Simulation summary

crystal	system	theory	remark	F-Hf distance at the transition state (a bond that the reaction forms) [Å]	B-O distance at the transition state (a bond that the reaction forms) [Å]	B-F distance at the transition state (a bond that the reaction breaks) [Å]	lower bound on the transition state's imaginary frequency [cm-1]
clean (-111) facet of m-HfO2	ligand transfer O* + BF3 → O-BF2* + F*, which hands F to a top Hf atom (originally bonded to 6 O), 1.31 nm² cell	r²SCAN+rVV10	the saddle covers only a later part of the step	1.98	1.34	2.21	113